Simulation summary

r²SCAN on r²SCAN+rVV10 geometries predicts that a Ru atom (in O4Ru; bonded to 4 O) of reacted RuO4 (inserted into a surface Si-Si bond) on p(2×2) asymmetric-dimer reconstruction of clean Si(100) (coverage 0.85 per nm²) (remark: other products may be lower) has a Bader charge of Ru (ground state) of 1.15 e and a local spin moment of Ru (ground state) of 1.65 μB.